{"compound": "Co2Cu3Al2", "space_group": "R3m", "system": "biaxially strained by -1% in the (0001) plane", "method": "PBEsol", "strain along the (0001) plane normal [%]": 0.583}
{"compound": "YCo3", "space_group": "R-3m", "system": "-2.4% biaxial strain in the (0001) plane", "method": "PBEsol", "strain along the (0001) plane normal [%]": 2.215}
{"compound": "TiSiC2", "space_group": "P3m1", "system": "biaxially strained by -1.2% in the (0001) plane", "method": "PBE", "strain along the (0001) plane normal [%]": 1.289}
{"compound": "kalsilite (KAlSiO4)", "space_group": "P63", "system": "-1% biaxial strain in the (0001) plane", "method": "PBEsol", "strain along the (0001) plane normal [%]": 0.320}
{"compound": "Si2CGe", "space_group": "P3m1", "system": "biaxially strained by +1% in the (0001) plane", "method": "PBEsol", "strain along the (0001) plane normal [%]": -0.374}
{"compound": "InGa3Se4", "space_group": "P3m1", "system": "+2% biaxial strain in the (0001) plane", "method": "PBE+D3(BJ)", "strain along the (0001) plane normal [%]": -1.375}
{"compound": "Na2CoNiO4", "space_group": "P-3m1", "system": "biaxially strained by +0.8% in the (0001) plane", "method": "PBEsol", "strain along the (0001) plane normal [%]": -0.518}
{"compound": "ordered In0.2Al0.8N", "space_group": "R-3m", "system": "biaxially strained by -2.25% in the (0001) plane", "method": "PBEsol", "strain along the (0001) plane normal [%]": 0.599}
{"compound": "Li2TaSbO6", "space_group": "R3", "system": "-0.5% biaxial strain in the (0001) plane", "method": "LDA", "strain along the (0001) plane normal [%]": 0.351}
{"compound": "hexagonal close-packed Os", "system": "biaxially strained by +0.75% in the (0001) plane", "method": "PBEsol", "strain along the (0001) plane normal [%]": -0.416}
{"compound": "Sc2SeTe2", "space_group": "P-6m2", "system": "biaxially strained by +1% in the (0001) plane", "method": "PBE", "strain along the (0001) plane normal [%]": -0.190}
{"compound": "Zr10Al3Sb3", "space_group": "P-62m", "system": "biaxially strained by +2.4% in the (0001) plane", "method": "PBE", "strain along the (0001) plane normal [%]": -1.039}
{"compound": "PbSnSTe", "space_group": "R3m", "system": "-1% biaxial strain in the (0001) plane", "method": "PBEsol", "strain along the (0001) plane normal [%]": 1.080}
{"compound": "WMo7N8", "space_group": "P3m1", "system": "-4.5% biaxial strain in the (0001) plane", "method": "PBE", "strain along the (0001) plane normal [%]": 3.192}
{"compound": "SnPt3SSe7", "space_group": "P3m1", "system": "+2.4% biaxial strain in the (0001) plane", "method": "PBE+D3(BJ)", "strain along the (0001) plane normal [%]": -3.791}
{"compound": "Ba2STe", "space_group": "R-3m", "system": "+0.75% biaxial strain in the (0001) plane", "method": "r2SCAN", "strain along the (0001) plane normal [%]": -0.703}
{"compound": "BiBr3", "space_group": "P6_322", "system": "biaxially strained by -4.5% in the (0001) plane", "method": "r²SCAN+D3(BJ)", "strain along the (0001) plane normal [%]": 5.255}
{"compound": "W2Mo2SSe7", "space_group": "P3m1", "system": "biaxially strained by -1.5% in the (0001) plane", "method": "PBE+D3(BJ)", "strain along the (0001) plane normal [%]": 0.592}
{"compound": "Nb5MoC3N3", "space_group": "P3m1", "system": "biaxially strained by -0.75% in the (0001) plane", "method": "r2SCAN", "strain along the (0001) plane normal [%]": 0.403}
{"compound": "Pb2SnTiO6", "space_group": "R3m", "system": "+2% biaxial strain in the (0001) plane", "method": "PBE", "strain along the (0001) plane normal [%]": -1.151}
{"compound": "ordered Ta0.25Nb0.75C", "space_group": "P-6m2", "system": "biaxially strained by +0.8% in the (0001) plane", "method": "PBE", "strain along the (0001) plane normal [%]": -0.253}
{"compound": "ordered MoSe1.5Te0.5", "space_group": "P3m1", "system": "biaxially strained by -0.8% in the (0001) plane", "method": "rev-vdW-DF2", "strain along the (0001) plane normal [%]": 0.364}
{"compound": "ordered In1.5Al0.5O3", "space_group": "R3", "system": "biaxially strained by -1.6% in the (0001) plane", "method": "PBEsol", "strain along the (0001) plane normal [%]": 1.526}
{"compound": "InGaO3", "space_group": "R-3", "system": "biaxially strained by +0.8% in the (0001) plane", "method": "PBEsol", "strain along the (0001) plane normal [%]": -0.687}
{"compound": "InGa5As5Sb", "space_group": "P3m1", "system": "+1.2% biaxial strain in the (0001) plane", "method": "r2SCAN", "strain along the (0001) plane normal [%]": -0.455}
{"compound": "Zr3Mo3Bi2", "space_group": "R32", "system": "-3% biaxial strain in the (0001) plane", "method": "PBE", "strain along the (0001) plane normal [%]": 3.724}
{"compound": "YSc3InN5", "space_group": "R3m", "system": "+1.2% biaxial strain in the (0001) plane", "method": "PBEsol", "strain along the (0001) plane normal [%]": -0.624}
{"compound": "layered LiNiO2", "space_group": "R-3m", "system": "biaxially strained by +2.4% in the (0001) plane", "method": "PBEsol", "strain along the (0001) plane normal [%]": -1.680}
{"compound": "CaV2As2", "space_group": "P-3m1", "system": "+1.5% biaxial strain in the (0001) plane", "method": "PBE", "strain along the (0001) plane normal [%]": -0.919}
{"compound": "2H-WSSe", "system": "biaxially strained by -2% in the (0001) plane", "method": "PBE+D3(BJ)", "strain along the (0001) plane normal [%]": 0.712}
{"compound": "4H-ZnS", "system": "biaxially strained by +1.5% in the (0001) plane", "method": "LDA", "strain along the (0001) plane normal [%]": -0.951}
{"compound": "VSn2S6", "space_group": "P-3m1", "system": "biaxially strained by -1% in the (0001) plane", "method": "PBE+D3(BJ)", "strain along the (0001) plane normal [%]": 0.942}